First-principles data

Task: estimate the r²SCAN+rVV10 result for the Mössbauer signal from 197Au nuclei in AgAuCl4 (silver tetrachloroaurate) [C2/c, No. 15].
Answer: quadrupole splitting (Au) -0.20 mm/s, field gradient Vzz (Au) -1.80 ×10²¹ V/m² and field gradient's asymmetry (Au) 0.67

Q: What does r²SCAN give for the Mössbauer signal from 193Ir nuclei in Ir2Ge3 [R-3c, No. 167]?
A: The quadrupole splitting (Ir) is -3.72 mm/s, the field gradient Vzz (Ir) is -24.1 ×10²¹ V/m² and the field gradient's asymmetry (Ir) is 0.00.

Q: What does r²SCAN give for the Mössbauer signal from 193Ir nuclei in InIrLa3 [P2_1/m, No. 11]?
A: The quadrupole splitting (Ir) is -6.30 mm/s, the field gradient Vzz (Ir) is -40.7 ×10²¹ V/m² and the field gradient's asymmetry (Ir) is 0.14.

Q: What does r²SCAN+rVV10 give for the Mössbauer signal from 197Au nuclei in KAuI2 (potassium diiodoaurate) [R-3m, No. 166]?
A: The quadrupole splitting (Au) is -4.05 mm/s, the field gradient Vzz (Au) is -38.2 ×10²¹ V/m² and the field gradient's asymmetry (Au) is 0.00.